HfSr2GeO6 (space group Fm-3m) by DFT (PBEsol) (remark: doubtful) → direction-averaged hole mass mh (harmonic mean) 1.126 m0
C49-TiSi2, neutral vacant Ti site, Si-rich limit, 30-atom supercell by DFT-LDA (remark: doubtful: it includes the strain energy of another functional's geometry) → formation enthalpy 1.26 eV
AlIn5N6 (space group P3m1), neutral vacant In site (site 3 of 5), 36-atom host supercell by DFT (PBEsol) → mean radial displacement of the defect's first coordination shell (positive outward) 0.144 angstrom, maximum host-atom displacement Δr_max 0.167 angstrom
Li2ClF (space group P4/mmm), (110) surface, slab thickness = 7.1 Å by DFT-LDA → E_vac − E_VBM 7.55 eV